Computed values

According to HSE06, CoRu₂Sb (space group #225) has an enthalpy of formation of -0.28 eV/atom. According to PBEsol, Ti₅C₂N₃ (space group #71) has a cell volume per atom of 9.5 Å³ per atom. At the PBEsol level, NiCu₂In₃ (space group #156) shows a cell volume per atom of 17.9 Å³ per atom. According to PBEsol, CoNi7 (space group Fm-3m) (-0.5% biaxial strain in the (001) plane) has a density of states within about 0.2 eV of the Fermi energy of 1.556 states/eV per atom, a near-EF spin polarization of -80.50 %, a max. atomic spin moment ms of 1.678 Bohr magnetons, a total energy per atom referenced to zero strain of 0.514 meV atom⁻¹ and a half-trace of the in-plane stress tensor (compression negative) of -1.532 GPa. At the PBEsol level, NaMnAsO₄ (space group #82) (remark: without LO-TO splitting) shows a top zone-centre optical mode of 773 cm^-1. At the PBEsol+DMFT level, CuNi (space group #51) (in the CuPt lattice) shows a maximum dynamically screened moment of a d shell in the paramagnetic state of 0.462 Bohr magnetons, a largest instantaneous d-shell moment m_inst of 1.024 Bohr magnetons and a mass enhancement factor of 3.013. According to r2SCAN+D3(BJ), ordered As₄Se₀.₅S₂.₅ (space group #12) has a density of 4.620 g/cm³, an average nearest-neighbor distance of 2.515 Å, a cell length a of 26.41 Å, a b-axis length of 3.638 Å, a unit-cell parameter c of 6.293 Å and a β (conventional cell) of 94.45 °. According to MS2, nickel monogermanide (NiGe) (space group #194) has a density of states within about 0.2 eV of the Fermi energy of 0.454 states/eV per atom and a mean Fermi speed of 7.078 10⁵ m/s. According to HSE06, hexagonal zinc monoselenide (uniaxially strained by -1.5% along [112̄0]) has a calculated band gap of 2.33 eV. When unstrained ZnSe (wurtzite, P63mc) is measured, the band gap is 2.8 eV. According to r2SCAN, Ca₂Sn₄BiSb₃ (space group #6) has a density of states within about 0.2 eV of the Fermi energy of 0.336 states/eV per atom. At the HSE06 level, Al₃NiS₆ (space group #148) shows a calculated band gap of 0.00 eV. At the SCAN+rVV10 level, CoNi₅Cu₄ (space group #123) shows a max. atomic spin moment ms of 2.013 Bohr magnetons.